r²SCAN+rVV10 gives Tl₂BaUCl₈ (space group Pmmm) a hole mass (along a) of 2.0 m_e, a hole mass (along b) of 3.6 m_e and a hole mass (along c) of 5.7 m_e.
DFT (r2SCAN) predicts that Co4Ni15Pt (space group P4/mmm) has a states at Fermi level with spin-orbit coupling of 1.05 per eV per atom and a cohesive energy with spin-orbit coupling of 4.61 eV/atom.
DFT (r2SCAN) gives Zr₅HgIn₄ (space group P4/mmm) an electrons per atom (filled shells, In 5p) of 2.3 and a band centre from the Fermi level (filled shells, In 5p) of -2.80 eV.
DFT (r2SCAN) predicts that LaYCo₄P₄ (space group P4/mmm) has a nearest neighbours (Co–P) of 2.21 Å, a nearest neighbours (Y–P) of 2.98 Å and a nearest neighbours (La–P) of 3.15 Å.